With HSE06-D3(BJ)//r2SCAN+rVV10 with a ωB97M-V cluster correction, we obtain for the etch step (*N)2(*NH)SiF + HF(g) + HF(g) → (*N)(*NH)SiF2 + *NH + HF(g) (HF breaking the Si-N back bond (to *N), with a second HF as the proton's relay) on β-Si3N4(0001) with 6.0 F and 6.0 NH per nm² (1.50 nm² cell) (remark: not checked against measurements; a better way to the gas may need less; the product has a lower form) an energy required to desorb the volatile reaction product of 0.30 eV.

With RPBE//r2SCAN+rVV10, we obtain for the etch step *Ta + *Br → TaBr(g) (the Ta is an adatom, and takes Br from the terrace) on Ta(110) with 0.8 Br per nm² on its terrace (1.23 nm² cell) (remark: not checked against measurements; its electronic state is in doubt; the open-shell product is less sure; the product is barely a minimum) an energy of the desorbed gaseous product relative to its adsorbed state of 5.67 eV.

Calculations on the etch step (*O)3Si(OH) + HF(g) + NH3(g) → (*O)2SiF(OH) + *OH + NH3(g) (HF breaking the Si-O back bond, with NH3 as the proton's relay) on hydroxylated (101) surface of α-cristobalite SiO₂ with 4.9 single silanol groups nm⁻² (A = 1.63 nm² per surface cell) with HSE06-D3(BJ)//r2SCAN+rVV10 (remark: not checked against measurements; a better way to the gas may need less; the product is barely a minimum) yield an energy of the desorbed gaseous product relative to its adsorbed state of 0.60 eV.

Calculations on the etch step *RuF4 + *F → RuF5(g) (the Ru is an adatom, and takes F from the terrace) on RuAl(110) surface carrying 9.0 F atoms per nm² on its terrace (A = 1.00 nm² per surface cell) with r2SCAN+rVV10 (remark: not checked against measurements; includes a rearrangement of the surface; its electronic state is in doubt; other bonds change too; r2SCAN+rVV10's magnetism here may be an artefact; the open-shell product is less sure) yield an energy of the desorbed gaseous product relative to its adsorbed state of 6.26 eV.